First-principles data

With HSE06+D3, we obtain for (CH3NH3)2ZnCl4 (space group Cmce) a theoretical least direct gap of 5.14 eV, a density of 1.87 g/cm³ and an energy above competing phases of 56 meV/atom. Calculations on SrWN3 (space group P1) with HSE06 yield a theoretical least direct gap of 2.22 eV. With HSE06, we obtain for Zn2As2O7 (zinc pyroarsenate) (space group C2/m) a theoretical least direct gap of 4.61 eV and a theoretical band gap with spin-orbit coupling of 4.16 eV. Calculations on BaSbO2Br (space group Cmcm) with HSE06 yield a theoretical least direct gap of 3.91 eV.